Calculations on a neutral Ga vacancy in CuPt-ordered GaAlAs2 [R3m] (28-atom cell) with GGA-PBEsol yield a mean outward NN displacement Δr around the defect of -0.276 Å and a maximum displacement of a host atom from its unrelaxed position of 0.294 Å.
Calculations on neutral W on the Ta site in TaNbWC3 [I4mm, no. 107] (30-atom cell) with DFT-LDA yield a mean outward NN displacement Δr around the defect of -0.012 Å and a maximum displacement of a host atom from its unrelaxed position of 0.048 Å.
Calculations on a neutral I vacancy defect in Hg2AsI [R3m, no. 160] (28-atom cell) with GGA-PBE yield a mean outward NN displacement Δr around the defect of 0.447 Å and a maximum displacement of a host atom from its unrelaxed position of 0.478 Å.
With GGA-PBEsol, we obtain for a neutral Si vacancy defect (next to 1 Mo, 5 Si and 4 W) in ordered W0.5Mo0.5Si2 [P4/mmm, no. 123] (24-atom cell) a mean outward NN displacement Δr around the defect of -0.026 Å and a maximum displacement of a host atom from its unrelaxed position of 0.123 Å.
Calculations on a neutral B vacancy defect in calcite-type gallium borate [R-3c, no. 167] (40-atom cell) with GGA-PBE yield a mean outward NN displacement Δr around the defect of 0.068 Å and a maximum displacement of a host atom from its unrelaxed position of 0.068 Å.
Calculations on a neutral O vacancy defect (site 2 of 5) in AlPb2TaO6 [Pmm2, no. 25] (40-atom cell) with GGA-PBEsol yield a mean outward NN displacement Δr around the defect of 0.203 Å and a maximum displacement of a host atom from its unrelaxed position of 0.203 Å.
Calculations on a neutral Hf vacancy defect (site 1 of 2) in GeHf5N8 [I-4, no. 82] (28-atom cell) with GGA-PBE yield a mean outward NN displacement Δr around the defect of 0.429 Å and a maximum displacement of a host atom from its unrelaxed position of 0.845 Å.
Calculations on neutral N on the In site in ordered Sc0.5In0.5N [P4/mmm, no. 123] (32-atom cell) with GGA-PBEsol yield a mean outward NN displacement Δr around the defect of -0.007 Å and a maximum displacement of a host atom from its unrelaxed position of 0.466 Å.
Calculations on a neutral Al vacancy defect in TiCo4Al [F-43m, no. 216] (24-atom cell) with r²SCAN yield a mean outward NN displacement Δr around the defect of -0.028 Å and a maximum displacement of a host atom from its unrelaxed position of 0.126 Å.
With GGA-PBE, we obtain for a neutral O vacancy defect (site 4 of 4) in HfSn3O8 [Pmmm, no. 47] (24-atom cell) a mean outward NN displacement Δr around the defect of -0.046 Å and a maximum displacement of a host atom from its unrelaxed position of 0.054 Å.
With DFT-LDA, we obtain for a neutral Si vacancy defect (site 2 of 2) in ordered Ge0.5Si2.5N4 [I-4, no. 82] (56-atom cell) a mean outward NN displacement Δr around the defect of 0.201 Å and a maximum displacement of a host atom from its unrelaxed position of 0.266 Å.
With GGA-PBEsol, we obtain for a neutral W vacancy in WSiC2 [P3m1] (36-atom cell) a mean outward NN displacement Δr around the defect of 0.167 Å and a maximum displacement of a host atom from its unrelaxed position of 0.746 Å.
Calculations on a neutral N vacancy defect (next to 5 Ta) in Ta5NbC3N3 [Imm2, no. 44] (36-atom cell) with GGA-PBEsol yield a mean outward NN displacement Δr around the defect of 0.008 Å and a maximum displacement of a host atom from its unrelaxed position of 0.112 Å.
Calculations on a neutral Hf vacancy defect in HfSiO4 (hafnium silicate) [F-43m, no. 216] (24-atom cell) with GGA-PBE yield a mean outward NN displacement Δr around the defect of 0.143 Å and a maximum displacement of a host atom from its unrelaxed position of 0.868 Å.
With rev-vdW-DF2, we obtain for neutral Se on the W site in WSeTe [P-3m1, no. 164] (24-atom cell) a mean outward NN displacement Δr around the defect of 0.161 Å and a maximum displacement of a host atom from its unrelaxed position of 0.348 Å.
Calculations on a neutral Hf vacancy defect in ordered Hf0.5Ti0.5O2 [P2_1, no. 4] (24-atom cell) with GGA-PBEsol yield a mean outward NN displacement Δr around the defect of 0.263 Å and a maximum displacement of a host atom from its unrelaxed position of 0.818 Å.